Task: estimate the DSH result for orthorhombic InAl2B2N5 (No. 44).
Answer: theoretical direct band gap 4.273 eV

Task: estimate the HISS result for Ga4P3Sb (I-42m).
Answer: theoretical direct band gap 1.921 eV

Q: What does DD-RSH-CAM give for 9R-ZnS?
A: The theoretical direct band gap is 4.171 eV.
Experiment gives ZnS (zinc blende, F-43m) a band gap of 3.68 eV (direct, bulk).

Q: What does B1WC give for tetragonal BeZnSe2 (No. 115) (ε = +2% along [001], all other strain components zero)?
A: The theoretical direct band gap is 3.222 eV.

Task: estimate the PBEsol result for In3Al2Sb5 (Imm2).
Answer: theoretical direct band gap 0.308 eV

Q: What does rSCAN give for SrAg2Se2 (P-3m1) (on the lattice of SrAg2S2)?
A: The theoretical direct band gap is 1.117 eV.

Task: estimate the B3LYP result for trigonal Cd2ZnTe3 (No. 156) (+1% isotropic strain within the (0001) plane).
Answer: theoretical direct band gap 1.707 eV

Task: estimate the HSE06+D3 result for triclinic SeS (No. 1) (+3% isotropic strain within the (010) plane).
Answer: theoretical direct band gap 2.622 eV, strain-induced change in total energy 8.342 meV per atom and average in-plane stress (σ_xx + σ_yy)/2 (tensile > 0) 1.548 GPa

Q: What does HSE06 give for monoclinic Zn3CdO2S2 (No. 5) (+1% isotropic strain within the (001) plane)?
A: The theoretical direct band gap is 2.100 eV, the strain-induced change in total energy is 1.188 meV per atom and the average in-plane stress (σ_xx + σ_yy)/2 (tensile > 0) is 1.145 GPa.

Task: estimate the r²SCAN+SOC result for monoclinic KInSTe (No. 9) (with the lattice vectors of AgInSTe).
Answer: theoretical direct band gap 1.674 eV

Task: estimate the v2-sregTM result for tetragonal Zn4S2SeTe (No. 82).
Answer: theoretical direct band gap 1.774 eV

Q: What does HSE06 give for tetragonal Zn3SnSe4 (No. 121)?
A: The theoretical direct band gap is 2.153 eV.